Crystal, Symmetry, Case, Theory, Remark, Result
tantalum dihydride (TaH2), #225, -, RPBE//rev-vdW-DF2, not checked against measurements, E_form 0.00 eV/atom
wurtzite GaN with La on 8.33% of the cation sites, -, "(0001) film at +2% biaxial strain, one quasi-random Ga44La4N48 cell, uniform polarization reversal through the layered hexagonal structure", DFT-r2SCAN, the same calculation in r2SCAN+rVV10 missed its lab check; real films switch at far lower fields, "intrinsic coercive field from max. dE/dP along the path, forward switching 35.7 MV/cm; Ec (intrinsic, max. path slope, backward) 35.6 MV/cm"
zinc blende GaN doped with 16.7% Er on the cation sites, -, "stress-free, Ga40Er8N48 SQS supercell, one configuration", r²SCAN+rVV10, not checked against measurements, energy relative to the wurtzite phase 44.3 meV per formula unit
the reaction WO2Cl2* → WOCl2* + O* on W(110), -, -, r²SCAN+rVV10//rev-vdW-DF2, this method puts whole depositions too far uphill; a pose with a barely broken bond is lower, "surface reaction energy ΔE, each adsorbate in its own cell -0.80 eV"
isolated neutral Co–Ir atom pair, -, "unrestricted formalism, lowest electronic state obtained", scalar-relativistic r²SCAN, "spin-contaminated, so the true ground state's may differ", net number of unpaired spins at a separation of 0.6 Å 2
pseudomorphic Ta on Pd(100), -, -, DFT-PBEsol, the same calculation in r2SCAN+rVV10 missed its lab check on wetting, "film growth energy per atom for ML 1 with unstrained bulk metal as the reference (negative sign = wetting) 0.18 eV; formation energy per atom of monolayer 2 relative to the unstrained bulk metal -0.35 eV; formation energy per atom of monolayer 3 relative to the unstrained bulk metal 0.32 eV; surface energy change Δγ at 1 ML, with the film metal referenced to its bulk 0.37 J/m^2; average energy per atom to desorb the whole first monolayer as free atoms 8.76 eV; energy change per atom on swapping the first monolayer with the substrate's outermost layer -1.45 eV"
alpha-alumina, #167, "iron incorporated on the aluminum sublattice (Fe_{Al}), RTA at 300 K, 1×10^20 uncharged defects per cm³, each with 5 unpaired electrons", r²SCAN + T-matrix and Boltzmann transport, this method missed its lab check; leaves out scattering by the defect's spin or reorientation, phonon frequency f_50 at 50% of the accumulated κph 4.5 THz; phonon mean free path Λ corresponding to a normalized cumulative thermal conductivity of 50% 53 nm
the reaction CCN* → CN* + C* on Ru(10-15), -, -, harmonic transition-state theory on rev-vdW-DF2, this method missed its lab check on barriers, "log10 kf(200 °C) in s⁻¹ 1.6; log10 kf(300 °C) in s⁻¹ 3.6; log10 kf(400 °C) in s⁻¹ 5.0; log10(k_rev/s⁻¹) at 300 °C, per site at unit coverages -3.5"
dissociation of adsorbed SiH2CH3 into SiHCH3* and H* on Si-terminated Mo3Si(110), -, -, rev-vdW-DF2, this method missed its lab check; the top lies below the separated reactants or products, activation energy (Ea) relative to the adsorbed reactant state 0.09 eV
fluorine-decorated oxygen vacancy close to the a-Al2O3/bixbyite-In2O3(001) interface, -, "7.3 Å inside the bixbyite In2O3 layer, measured from interface 1", DFT-HSE06, one site in one model; not checked against measurements, "reaction energy ΔE for passivation with a reservoir of F2 molecules and the Fermi level in the middle of the bixbyite In2O3 band gap (exothermic if ΔE < 0) -3.61 eV; passivation reaction energy (negative if exothermic) from HF, releasing 1/2 H2 (Fermi level at mid-gap of bixbyite In2O3) -0.71 eV"
clean Mo(110), -, "tetrakis(dimethylamido)hafnium adsorbed on a full inhibitor layer of acetic acid (bound by AcOH → C2H3O* + O* + ½ H2; 3.9 per nm²), 1.54 nm² of surface per supercell", r²SCAN+rVV10, not checked against measurements, ΔE_ads for the molecularly adsorbed state (negative = stable) -0.94 eV
zinc blende silicon carbide, -, "iron incorporated on the silicon sublattice (Fe_{Si}), neutral, defect concentration 1 × 10²⁰ cm⁻³", PBEsol (partly with r²SCAN force constants) + T-matrix and Boltzmann transport, "the same calculation in r2SCAN missed its lab check; from a small supercell, whose images affect the defect strongly", average defect scattering rate of 2 THz phonons from mass contrast alone 0.081 ns⁻¹; average defect scattering rate of 3 THz phonons from mass contrast alone 0.50 ns⁻¹; average defect scattering rate of 4 THz phonons from mass contrast alone 2.1 ns⁻¹; average defect scattering rate of 6 THz phonons from mass contrast alone 30 ns⁻¹; average defect scattering rate of 8 THz phonons from mass contrast alone 83 ns⁻¹; average defect scattering rate of 12 THz phonons from mass contrast alone 37 ns⁻¹
the gas-phase dissociation VI2 → VI + I, -, -, r²SCAN-D4//ωB97X-D3(BJ), not checked against measurements, bond dissociation energy D_0 3.33 eV
dissociative electron capture by gaseous AlCl2(SH) to form the AlCl2⁻ anion and neutral SH, -, -, r²SCAN-D4//ωB97X-D3(BJ), not checked against measurements, thermochemical reaction threshold ΔE(0 K) 1.76 eV
face-centered cubic rhodium, -, "V_{Rh}-mediated Ni_{Rh} diffusion, path: the lowest for long-range travel", DFT-r2SCAN, the same calculation in PBEsol missed its lab check, "lowest eigenvalue of the saddle-point elastic dipole tensor relative to the orientation-averaged ground state (positive for lattice expansion) 0.0 eV; intermediate principal component of the activation elastic dipole, saddle point minus orientation-averaged ground state (positive if it expands the crystal) 1.2 eV; largest principal value of the saddle-point elastic dipole tensor relative to the orientationally averaged ground-state dipole tensor (positive for lattice expansion) 10.6 eV"
gaseous HfH3, -, name: hafnium trihydride, ωB97M-V//ωB97X-D3(BJ), a ground state's spin is unsure; spin-contaminated, negative-ion energy change on relaxing from the neutral's geometry -0.01 eV
amorphous SiO2 surface with 4.1 F atoms per nm², -, "reaction HfCl4 → HfCl3* + Cl* (opening one of the surface's Si-O bonds), 1.45 nm² slab cell, gas phase at 10 Pa", transition-state theory on optB88-vdW//r²SCAN+rVV10, r2SCAN+rVV10 missed its lab check on sticking probabilities; one patch of a glass that a learned potential made; the slab has a lower form; with estimated vibrations, base-10 logarithm of the unimolecular rate constant from the adsorbed state in s⁻¹ at 250 °C 0.4
CrB-type ScSi, Cmcm, -, RPBE, not checked against measurements, dimensionless electron–phonon coupling λel-ph 0.231; λtr (∥ a) 0.251; λtr (∥ b) 0.236; c-axis transport electron–phonon coupling constant 0.272; ωln (log-averaged phonon frequency) 26.9 meV
rhodium silicide (RhSi), #198, rhodium on the silicon site (Rh_{Si}), r²SCAN + dilute-defect thermodynamics, not checked against measurements, Arrhenius formation energy at 300 °C at exact stoichiometry 2.06 eV; Arrhenius formation energy at 300 °C in Rh-rich material (0.2 at.% excess Rh) -0.11 eV; Arrhenius formation energy at 300 °C in Si-rich material (0.2 at.% excess Si) 4.33 eV
"Si(001)-(2×1):H with one Sn atom immediately below the reaction site, which is itself not part of the H coverage", -, "reaction SiH2Cl2(g) → SiH2Cl* + Cl* (dissociative adsorption) at the two atoms of one dimer (bare Si and bare Si), slab model with a 2.36 nm² lateral cell", transition-state theory on r²SCAN+rVV10, this method missed its lab check on barriers, "lg(r/s⁻¹) per free surface site, gas → TS, 1 Torr, 400 °C 3.1; lg(r/s⁻¹) per free surface site, gas → TS, 1 Torr, 600 °C 2.7; lg(r/s⁻¹) per free surface site, gas → TS, 1 Torr, 800 °C 2.5; lg(r/s⁻¹) per free surface site, gas → TS, 1 Torr, 1000 °C 2.4; log10 of the rate constant in s⁻¹ from the adsorbed state at 400 °C 11.3; log10 of the rate constant in s⁻¹ from the adsorbed state at 600 °C 11.4"
gas-phase reaction Ta(CF3)Cl4 → TaCl4 + CF3, -, -, ωB97M-V//PBE0-D3(BJ), -, DH_298 (bond dissociation enthalpy) 198.0 kJ mol⁻¹; reaction Gibbs free energy at 298 K and 1 bar 144 kJ mol⁻¹; reaction Gibbs free energy at 500 K and 1 bar 107 kJ mol⁻¹; reaction Gibbs free energy at 700 K and 1 bar 72 kJ mol⁻¹
interstitial H near the interface of ZrO2/SiO2 on Si(001), -, "6.5 Å into the Si from interface 1, the upper (001) face of Si against SiO2, bonded to 2 Si at charge +1, bonded to 1 Si at charge -1", DFT-HSE06, one site in one model; its depth differs with its charge; this method missed its lab check; includes rebonding, mass-weighted displacement ΔQ between charge states +1 and -1 4.9 amu^½ Å
amorphous indium-gallium oxide (1:1 In:Ga), -, "Ga atom (neighbours O at 1.87, 1.90, 1.91, 1.93 and 2.29 Å; nearest metal Ga at 3.10 Å; 3.94 Å from the defect) at an O vacancy (charge +2; the missing O was bonded to 1 In and 2 Ga; nearest metals In at 2.1 Å, Ga at 2.2 Å, Ga at 2.3 Å, Ga at 2.7 Å and Ga at 3.2 Å)", HSE06 ΔSCF on r²SCAN geometries, "not checked against measurements; a learned potential made the glass; includes a lasting rearrangement of the glass; without the cell's charged background, about 0.2 eV higher per unit of positive charge", Ga 2p core-level binding energy shift relative to the Ga average in the defect-free film -0.05 eV
wurtzite GaN with Sc on 33.3% of the cation sites, -, "(0001) film at +3% biaxial strain, one quasi-random Ga32Sc16N48 cell, lowest unconstrained path found for polarization reversal in 48 formula units", DFT-PBEsol, not checked against measurements, ΔEsw (switching barrier) 59.2 meV per formula unit